[HSE06 on r2SCAN geometries] 4H-SiC:Zn (P63mc, 1.56% of Si sites, [Zn] = 7.6×10²⁰ cm⁻³), ordered neutral h-site dopants, 4 C neighbors, undoped-host lattice (r2SCAN), site sym. 3m, w/o SOC (remark: not checked against measurements; another form is close in energy, and other methods may prefer it): normalized valence-band group velocity (to the undoped band), corrected for dopant-superlattice folding, at the one-hole-per-dopant level = 0.89, retained spectral weight of the unfolded valence band at the energy corresponding to one hole per dopant = 69 %, Zn share of the valence band at the Fermi level for one hole per dopant = 3.2 %, valence-band character on the replaced host atom in the undoped crystal at the one-hole-per-dopant Fermi level = 0.4 %